Calculated properties

crystal & space group & case & theory & remark & substitution energy E_sub [eV] \\
\hline
cesium lithium thallium chloride (Cs2LiTlCl6) & Fm-3m, No. 225 & substitutional Na on the Li site (Na_Li), 1 in 4 & HSE06 & doubtful: it includes the strain energy of another functional's geometry & -0.04 \\